Simulation summary

Compound & Symmetry & Method & Remark & Result \\
\hline
CsBrF & I4/mmm, tetragonal & r2SCAN meta-GGA & - & V/N 30.9 Å^3/atom \\
YOs2SiC & Cmcm, orthorhombic & r2SCAN meta-GGA & - & solar absorptivity of a planar surface 48 %; negative of the ratio of the real to the imaginary part of the permittivity at 532 nm 0.00; optical reflectivity at a wavelength of 532 nm 45 %; luminous transmittance in daylight (10 nm film) 28 %; polarization contrast in reflectance at 532 nm 12 points \\
CsTlC4O4 & Cm, monoclinic & HSE06, on the structure from r²SCAN & - & ion-clamped dielectric constant from the HSE06 hybrid functional 3.07 \\
SrAu2O4 & I41/a, tetragonal & r2SCAN meta-GGA & - & mean κ_lat at 300 K with no phonon–isotope scattering (r2SCAN phonon BTE) 14.72 W/m·K; four-phonon scattering fraction for heat-carrying modes at 300 K from the Boltzmann transport equation with r2SCAN 5 % \\
Rb2AgBiCl6 & Fm-3m, cubic & HSE06+D3 & - & theoretical smallest direct band-gap energy Eg,dir 3.87 eV; ρ_calc 3.86 g/cm^3; formation energy with respect to competing phases 39 meV atom⁻¹ \\
TaO & Pm-3m, cubic & PBEsol, fully quasi-harmonic & - & full-QHA αV/3 at 300 K (PBEsol) 5.3 10⁻⁶/K \\
SmZr2F11 & Ibam, orthorhombic & r2SCAN meta-GGA & 4f moments left out & magnetic moment 0.00 Bohr magnetons per atom \\
KRuHgAs & P4/nmm, tetragonal & r2SCAN meta-GGA & - & ΔHf -0.40 eV/atom \\